DFT results

VNbO4 in Cmmm, -1% biaxial strain in the (100) plane by AM05 -> N(E) within ~0.2 eV of EF 0.579 states/eV per atom, spin polarization near the Fermi level 83.19 %, largest on-site spin moment 1.501 μ_B
hexagonal SSeZr in P-6m2 by DFT (LDA) (remark: doubtful) -> N(E) within ~0.2 eV of EF 0.281 states/eV per atom
tetragonal AgNi in P4/mmm by DFT-r2SCAN (remark: doubtful) -> N(E) within ~0.2 eV of EF 1.006 states/eV per atom, spin polarization near the Fermi level -65.48 %
MoAg in Cmmm, +1% uniaxial strain along [001] by DFT (LDA) -> N(E) within ~0.2 eV of EF 0.728 states/eV per atom, E_strained − E_unstrained 0.229 meV/atom, uniaxial stress (+ tensile, − compressive) 1.242 GPa